Hg3SiO2F6 (P-3m1) was studied in HSE06+D3, where its computed band gap equals 3.72 eV.
BaBi2O4 (C2/m) was studied in DD-RSH-CAM with spin-orbit coupling, where its computed band gap equals 5.00 eV.